{"compound": "P-6m2 MoP(10-10) on Fm-3m Rb2PbCl6(100)", "method": "r2SCAN+rVV10 with HSE06 band edges", "remark": "this method failed a lab check: a barrier's change between two metals on one substrate", "n-type Schottky barrier [eV]": 0.41, "p-type Schottky barrier [eV]": 1.86}
{"compound": "Fm-3m NiSi2(110) on P2/c Lu2WO6(001)", "method": "r2SCAN+rVV10", "remark": "this method failed a lab check: work of separation", "work of separation (WoS) [J/m^2]": 1.51}
{"compound": "ZrSi2/Si(100) stack, with Cl segregated at the interface", "method": "r2SCAN with HSE06 band edges", "remark": "this method failed its lab check", "n-type Schottky barrier [eV]": 0.34, "p-type Schottky barrier [eV]": 0.78}
{"compound": "monoclinic MnPS3(001)/orthorhombic Cu2HgSiS4(110)", "method": "r2SCAN+rVV10", "work of separation (WoS) [J/m^2]": 0.24, "d_min (film–substrate) [Å]": 3.19, "interface dipole barrier [eV]": -0.22}
{"compound": "tetragonal SnO(001)/cubic CdSe(100)", "method": "r2SCAN+rVV10", "work of separation (WoS) [J/m^2]": 0.27, "d_min (film–substrate) [Å]": 3.07, "interface dipole barrier [eV]": -0.84}
{"compound": "hexagonal Ru(0001)/tetragonal ZnSnAs2(110)", "method": "r2SCAN+rVV10", "d_min (film–substrate) [Å]": 2.37, "interface dipole barrier [eV]": 0.60}
{"compound": "cubic GeTe(111) with an InSe(0001) (P63/mmc) overlayer", "method": "r2SCAN+rVV10 with HSE06 band edges", "valence band discontinuity ΔEv (positive if higher in InSe) [eV]": -1.17, "conduction band discontinuity ΔEc (positive if higher in InSe) [eV]": -0.33}
{"compound": "cubic TiC(100)/cubic ZnRh2O4(100)", "method": "r2SCAN+rVV10 with HSE06 band edges", "remark": "this method failed a lab check: a barrier's change between two metals on one substrate", "n-type Schottky barrier [eV]": 1.52, "p-type Schottky barrier [eV]": 1.42}
{"compound": "Cmc21 Ag5SbS4(010) on Fm-3m SnTe(111)", "method": "r2SCAN+rVV10", "work of separation (WoS) [J/m^2]": 0.38, "d_min (film–substrate) [Å]": 2.82, "interface dipole barrier [eV]": 0.47}
{"compound": "cubic ScS(100)/orthorhombic La3TaO7(001)", "method": "r2SCAN+rVV10", "d_min (film–substrate) [Å]": 2.00, "interface dipole barrier [eV]": 0.41}
{"compound": "orthorhombic La2TiO5(001) with a cubic AlAs(110) overlayer", "method": "r2SCAN+rVV10 with HSE06 band edges", "valence band discontinuity ΔEv (positive if higher in AlAs) [eV]": 2.96, "conduction band discontinuity ΔEc (positive if higher in AlAs) [eV]": -0.16}
{"compound": "Zr2Ag on 3C-SiC(110)", "method": "r2SCAN with HSE06 band edges", "remark": "this method failed its lab check", "n-type Schottky barrier [eV]": 0.60, "p-type Schottky barrier [eV]": 1.62}
{"compound": "Zr5Te4/6H-SiC(000-1) stack", "method": "r2SCAN with HSE06 band edges", "remark": "this method failed its lab check", "n-type Schottky barrier [eV]": 1.06, "p-type Schottky barrier [eV]": 1.85}
{"compound": "MnV/a-HfO2 interface", "method": "r²SCAN", "remark": "a learned potential made the glass", "separated-electrode WF [eV]": 3.886, "work of separation with slabs frozen at the interface geometry [J/m^2]": 3.399}
{"compound": "largely disordered ZnZr on amorphous Al2O3 with 4.5 O/nm² between them", "method": "r²SCAN", "remark": "a learned potential made the glass", "separated-electrode WF [eV]": 4.032}
{"compound": "Cd0.5Mg0.5Te/CdS0.1875Se0.3125Te0.5 on CdSe0.4375Te0.5625(001)", "method": "HSE06 + SOC", "conduction band discontinuity ΔEc (positive if higher in CdS0.1875Se0.3125Te0.5) [eV]": -0.879, "valence band discontinuity ΔEv (positive if higher in Cd0.5Mg0.5Te) [eV]": 0.016, "calculated energy gap of Cd0.5Mg0.5Te [eV]": 2.073, "calculated energy gap of CdS0.1875Se0.3125Te0.5 [eV]": 1.210}
{"compound": "cubic PbSe(100)/cubic CoO(100)", "method": "r2SCAN+rVV10", "work of separation (WoS) [J/m^2]": 0.88, "d_min (film–substrate) [Å]": 2.75, "interface dipole barrier [eV]": -0.25}
{"compound": "Zr3V/a-HfSiO4 interface", "method": "r2SCAN with HSE06 band edges", "remark": "a learned potential made the glass; doubtful", "p-type Schottky barrier [eV]": 4.903}
{"compound": "Pm-3m VTc(110) on Pn-3m Cu2O(110)", "method": "r2SCAN+rVV10", "remark": "this method failed a lab check: work of separation", "work of separation (WoS) [J/m^2]": 3.29}
{"compound": "S in place of Si at the interface of TiSi(010) on Si(110)", "system": "1.59×10¹⁴ per cm²", "method": "r²SCAN", "remark": "an idealized interface; this method failed its lab check", "n-type Schottky barrier height [eV]": 0.24, "p-type Schottky barrier height [eV]": 0.54}
{"compound": "tetragonal AgInSe2(103) with a tetragonal AgGaSe2(103) overlayer", "method": "r2SCAN+rVV10 with dielectric-dependent hybrid r2SCAN band edges", "remark": "not checked against measurements", "valence band discontinuity ΔEv (positive if higher in AgGaSe2) [eV]": -0.03, "conduction band discontinuity ΔEc (positive if higher in AgGaSe2) [eV]": 0.53}
{"compound": "WSi2N4 on PtS2", "method": "r2SCAN+rVV10 with HSE06 band edges", "remark": "this method failed a lab check: barrier for holes", "valence band discontinuity ΔEv (positive if higher in PtS2) [eV]": -1.196}
{"compound": "Y(0001) on ScN(001) (rock salt structure)", "method": "r2SCAN+rVV10 with HSE06 band edges", "n-type Schottky barrier [eV]": -0.49}
{"compound": "I4/mmm WSi2(101) on I-42d CuGaS2(110)", "method": "r2SCAN+rVV10 with HSE06 band edges", "remark": "this method failed a lab check: a barrier's change between two metals on one substrate", "n-type Schottky barrier [eV]": 0.82, "p-type Schottky barrier [eV]": 1.37}